HSE06 run on (110)-oriented delta-TaNO surface, 9.7 Å film finished: mean distance to the nearest neighbour = 1.902 Å, distance between the film's outermost nuclei = 8.665 Å, shortest distance between two atoms = 1.846 Å
r2SCAN run on (11-20)-oriented NaZrS2 surface (space group No. 166), 5.4 Å film finished: mean distance to the nearest neighbour = 2.582 Å, distance between the film's outermost nuclei = 4.063 Å, shortest distance between two atoms = 2.487 Å
r2SCAN run on (001)-oriented rutile HfO2 surface, 4.8 Å film finished: mean distance to the nearest neighbour = 1.985 Å, distance between the film's outermost nuclei = 3.077 Å, shortest distance between two atoms = 1.967 Å
r2SCAN run on (10-11)-oriented Pd3S2 surface (space group No. 155), 8.7 Å film finished: mean distance to the nearest neighbour = 2.386 Å, distance between the film's outermost nuclei = 6.526 Å, shortest distance between two atoms = 2.357 Å
r2SCAN run on (010)-oriented Cd3Hg2S2Te3 surface (space group No. 8), 4.4 Å film finished: mean distance to the nearest neighbour = 2.601 Å, distance between the film's outermost nuclei = 3.312 Å, shortest distance between two atoms = 2.467 Å
HSE06 run on (010)-oriented Hg2ZnS3 surface (space group No. 36), 3.5 Å film finished: mean distance to the nearest neighbour = 2.333 Å, distance between the film's outermost nuclei = 1.634 Å, shortest distance between two atoms = 2.262 Å
r2SCAN run on (100)-oriented Cs2CuMnCl6 surface (space group No. 139), 3.6 Å film finished: mean distance to the nearest neighbour = 2.446 Å, distance between the film's outermost nuclei = 3.216 Å, shortest distance between two atoms = 2.081 Å
r2SCAN run on LiRuO3 (space group Pnma), (001) surface, 10.0 Å film finished: mean distance to the nearest neighbour = 1.850 Å, distance between the film's outermost nuclei = 10.18 Å, shortest distance between two atoms = 1.683 Å